{"compound": "Sr3CaHf4O12", "space_group": "Pm", "method": "r²SCAN", "elastic constant (C46) [GPa]": 1.5}
{"compound": "CuSCN", "space_group": "P6₃mc", "method": "r²SCAN", "elastic constant (C11) [GPa]": 57.5, "elastic constant (C12) [GPa]": 33.7, "elastic constant (C13) [GPa]": 35.8, "elastic constant (C33) [GPa]": 222, "elastic constant (C44) [GPa]": 8.2}
{"compound": "InTe", "space_group": "P-6m2", "method": "r²SCAN+rVV10 and r²SCAN", "elastic constant (C11) [GPa]": 56.6, "elastic constant (C12) [GPa]": 18.8, "elastic constant (C13) [GPa]": 10.7, "elastic constant (C33) [GPa]": 27.5, "elastic constant (C44) [GPa]": 9.4}
{"compound": "Gd₃La₁₃O₂₄", "space_group": "C2", "method": "r²SCAN and HSE06", "elastic constant (C46) [GPa]": 0.5}